Calculated properties

compound, symmetry, functional, elastic tensor component C44 [GPa], Poisson's ratio (Voigt–Reuss–Hill average), longitudinal acoustic velocity (polycrystalline average) [km/s], "speed of sound (shear waves, polycrystal) [km/s]", elastic-constant Debye temperature TD [K]
ZrNbC, "P3m1, No. 156", SevenNet-l3i5 (machine-learned potential), 42.97, 0.314, 5.854, 3.051, 404.8